DFT results

formula & case & functional & remark & result \\
\hline
W (110), bare & tetrakis(dimethylamido)hafnium adsorbed on a full inhibitor layer of pentanenitrile (bound by BuCN → C5H8N* + ½ H2; 2.7 per nm²), in-plane cell area 1.48 nm², pressure of the gas 10 Pa & transition-state theory on rev-vdW-DF2//r2SCAN+rVV10 & not checked against measurements; with estimated vibrations & lg θ_eq for molecular adsorption at 250 °C, with no reactions considered -8.7 \\
chlorinated (-111) surface of monoclinic HfO2 with terminal and bridging Cl coverages of 2.3 and 6.9 nm⁻², respectively & aniline adsorbed, in-plane cell area 1.31 nm², pressure of the gas 10 Pa & transition-state theory on r2SCAN+rVV10 & not checked against measurements; includes the strain of a crowded layer & lg θ_eq for molecular adsorption at 250 °C, with no reactions considered -7.5 \\
a-SiO2 (4.1 OH/nm²) & H2O adsorbed on a full inhibitor layer of (dimethylamino)dimethyl(octyl)silane (bound by SiMe2(nOct)(NMe2) + H* → SiC10H23* + C2H7N; 2.8 per nm²), in-plane cell area 1.45 nm², pressure of the gas 10 Pa & transition-state theory on r2SCAN+rVV10 & this method missed its lab check on layers' densities and losses; one patch of a glass that a learned potential made; the reference surface relaxed to a lower form; the slab has a lower form & lg θ_eq for molecular adsorption at 250 °C, with no reactions considered -7.4 \\
Ru (0001), bare & bis(ethylcyclopentadienyl)ruthenium adsorbed on a full inhibitor layer of FC6H4NH2 (bound by FC6H4NH2 → C6H5NF* + ½ H2; 2.5 per nm²), in-plane cell area 1.57 nm², pressure of the gas 10 Pa & transition-state theory on rev-vdW-DF2//r2SCAN+rVV10 & not checked against measurements; with estimated vibrations & lg θ_eq for molecular adsorption at 250 °C, with no reactions considered -8.0 \\
bare Cu(111) & (2,4-dimethylpentadienyl)(ethylcyclopentadienyl)ruthenium adsorbed on a full inhibitor layer of aniline (bound by aniline → C6H6N* + ½ H2; 5.4 per nm²), less one molecule per cell,, 1.48 nm² cell, gas at 10 Pa & transition-state theory on r2SCAN+rVV10 & not checked against measurements; with estimated vibrations & lg θ_eq for molecular adsorption at 250 °C, with no reactions considered -10.0 \\
O-terminated TiN(111) with 1 ML O on the sites of the next N layer and H on 1/3 of the O atoms & bis(acetylacetonato)dicarbonylruthenium adsorbed, in-plane cell area 1.62 nm², pressure of the gas 10 Pa & transition-state theory on r2SCAN+rVV10 & not checked against measurements & lg θ_eq for molecular adsorption at 250 °C, with no reactions considered -7.9 \\
amorphous MoO3 with 4.1 OH per nm² (a model of molybdenum's native oxide) & H2 adsorbed on a full inhibitor layer of bis(dimethylamino)dimethylsilane (bound by SiMe2(NMe2)2 + H* → SiC4H12N* + C2H7N; 2.0 per nm²), 1.46 nm² cell, gas at 10 Pa & transition-state theory on optB88-vdW//r2SCAN+rVV10 & r2SCAN+rVV10 missed its lab check on layers' densities and losses; one patch of a glass that a learned potential made & lg θ_eq for molecular adsorption at 250 °C, with no reactions considered -7.1 \\
bare Mo(110) & MoF6 adsorbed on a full inhibitor layer of butanal (bound by butanal → C4H7O* + ½ H2; 5.9 per nm²), 1.54 nm² cell, gas at 10 Pa & transition-state theory on rev-vdW-DF2//r2SCAN+rVV10 & not checked against measurements; each molecule is taken to wait as the bound ion; the adsorbed precursor is ionized, so this holds only at about one per cell; with estimated vibrations & lg θ_eq for molecular adsorption at 400 °C, with no reactions considered -2.3 \\